HfO2(-111) (monoclinic, hydroxylated, 2.3 terminal OH nm⁻² + 2.3 bridging OH nm⁻²), surface Hf atom (bonded to 7 O, and to Br of the adsorbate; 2.2 Å below the adsorbate-free surface's top heavy atom; one of 2 alike) beside intact adsorbed SiBr4, θ = 0.76 nm⁻² by r2SCAN+rVV10 (remark: partly dissociated, with a bond stretched by over 18%; at best metastable, as a reacted form is lower) => smallest bond length d(Hf–O) 2.04 Å, maximum bond distance r_max(Hf–O) 2.26 Å, Hf–Br bond length to the adsorbate 3.34 Å